cubic magnesium silicide, (111) biaxial strain, ε = +1% by DFT-PBEsol -> lowest zone-center optical phonon frequency (negative if imaginary) 254.5 1/cm
CdPbTe2 (cadmium lead telluride) [R3m] by vdW-DF2 -> average volume per atom 46.0 Å3/atom
AuAlI4 [I-4] by N12 -> θD^el 76.43 K
SrCaMn4Ge4 (strontium calcium manganese germanide) [Cmmm] by DFT-r2SCAN -> net magnetic moment μ 1.57 μB/atom